According to DFT-PBEsol, MoRu2Ni2 [I4mm] has an elastic constant C33 of 363.1 GPa, an elastic constant C44 of 181.9 GPa, a Poisson's ratio (Hill average) of 0.310, a longitudinal speed of sound in a polycrystal of 6.354 km/s, a transverse speed of sound in a polycrystal of 3.331 km/s and an elastic Debye temperature of 476.9 K.
At the DFT-PBEsol level, Cd2AlBiO6 [R3] shows an elastic constant C33 of 181.1 GPa, an elastic constant C44 of 30.48 GPa, a Poisson's ratio (Hill average) of 0.353, a longitudinal speed of sound in a polycrystal of 5.238 km/s, a transverse speed of sound in a polycrystal of 2.499 km/s and an elastic Debye temperature of 361.6 K.
At the DFT-HSE06 level, ZrFeNiSi<sub>2</sub> [I-4m2, #119] shows an elastic constant C33 of 356.4 GPa, an elastic constant C44 of 129.4 GPa, a Poisson's ratio (Hill average) of 0.237, a longitudinal speed of sound in a polycrystal of 7.476 km/s, a transverse speed of sound in a polycrystal of 4.389 km/s and an elastic Debye temperature of 610.7 K.
At the DFT-PBEsol level, Hf<sub>2</sub>TiNbGe<sub>2</sub> [P-4m2, #115] shows an elastic constant C33 of 317.5 GPa, an elastic constant C44 of 92.33 GPa, a Drude plasma energy (mean over directions) of 3.771 eV, a Drude plasma energy (in the basal plane) of 3.972 eV, a Drude plasma energy (along c) of 3.334 eV and a resistivity times mean free path, ρλ (mean over directions) of 15.29 10⁻¹⁶ Ω m².
According to optB88-vdW, TaWSe<sub>2</sub>Te<sub>2</sub> [P-6m2, #187] has an elastic constant C33 of 48.19 GPa, an elastic constant C44 of 10.85 GPa and a Poisson's ratio (Hill average) of 0.286.
According to DFT-PBEsol, LaCo2BGe [I4mm] has an elastic constant C33 of 136.1 GPa, an elastic constant C44 of 82.44 GPa, a Drude plasma energy (mean over directions) of 3.440 eV, a Drude plasma energy (in the basal plane) of 2.617 eV, a Drude plasma energy (along c) of 4.669 eV and a resistivity times mean free path, ρλ (mean over directions) of 15.37 10⁻¹⁶ Ω m².
At the DFT-PBEsol level, YInAl<sub>2</sub>N<sub>4</sub> [I-4, #82] shows an elastic constant C33 of 165.4 GPa, an elastic constant C44 of 98.04 GPa, a Poisson's ratio (Hill average) of 0.336, a longitudinal speed of sound in a polycrystal of 6.873 km/s, a transverse speed of sound in a polycrystal of 3.418 km/s and an elastic Debye temperature of 483.5 K.
According to DFT-PBEsol, SrPt3Sn2 [P6/mmm] has an elastic constant C33 of 263.7 GPa, an elastic constant C44 of 41.47 GPa, a Poisson's ratio (Hill average) of 0.358, a longitudinal speed of sound in a polycrystal of 3.700 km/s, a transverse speed of sound in a polycrystal of 1.741 km/s and an elastic Debye temperature of 212.3 K.